{"formula": "Rh", "sg": "#225", "case": "pair of substitutional manganese (replacing rhodium) and interstitial oxygen atoms, 108-site cell, d_pair = 3.18 Å, 2 host neighbors in common, CN(O–Rh) = 4", "xc": "r2SCAN", "closest O-Rh contact [Å]": 1.91}